With BEEF-vdW, we obtain for WTa2VC3 (R3m) a density of states within about 0.2 eV of the Fermi level of 0.445 states/eV per atom.
Calculations on YV2Al4 (I4/mmm) with LDA (VWN) yield a density of states within about 0.2 eV of the Fermi level of 0.621 states/eV per atom.